Computed values

According to PBEsol on r2SCAN geometries, Mo-site Ir in amorphous Mo2C (sample mean, one value per site) (remark: not checked against measurements; a learned potential made the glass; sites were chosen for an easy hop of the host's atom) has a migration barrier into a neighboring Mo vacancy of 0.84 eV.